| compound | space group | system | theory | remark | result |
|---|---|---|---|---|---|
| C-type yttrium(III) oxide | - | N_O–Si_Y, charge 0, C1 symmetry, local vibrational mode: the 2nd highest of 4, mainly a stretch of O-Si | r²SCAN | - | share of the mode's kinetic energy (on an O 1.72 Å from the defect's Si, the higher in share of 2 such) 0.47; share of the mode's kinetic energy (on an O 1.72 Å from the defect's Si, the lower in share of 2 such) 0.23; share of the mode's kinetic energy (on the defect's Si) 0.18; share of the mode's kinetic energy (on the defect's N) 0.02 |
| 4H-SiC | P63mc | Mg on Si's site next to interstitial F, 4H polytype, charge 0, Cs symmetry, local vibrational mode: the highest of 6, mostly of atoms other than the defect's F and Mg | r²SCAN | may lie within the host's longitudinal optical band | share of the mode's kinetic energy (on a C 2.01 Å from the defect's Mg) 0.34; share of the mode's kinetic energy (on a C 2.02 Å from the defect's Mg) 0.28 |
| wurtzite gallium(III) nitride | P6_3mc | Ca_Ga–Si_Ga, charge 0, C1 symmetry, local vibrational mode: the 7th highest of 9, in a phonon gap | r²SCAN | - | share of the mode's kinetic energy (on an N 1.78 Å from the defect's Si) 0.03; angle of the motion from the c axis (for the defect's Si) 73 degrees |
| zinc-blende indium(III) phosphide | - | C_P–C_P, charge +2, Cs symmetry, local vibrational mode: the 3rd highest of 5, in a phonon gap | r²SCAN | less sure, as it changed much with one k-point | share of the mode's kinetic energy (on the other of the defect's two C) 0.70; share of the mode's kinetic energy (on one of the defect's two C) 0.18; share of the mode's kinetic energy (on an In 2.30 Å from the defect's C) 0.02; angle of the motion from a ⟨100⟩ direction (for the other of the defect's two C) 20 degrees |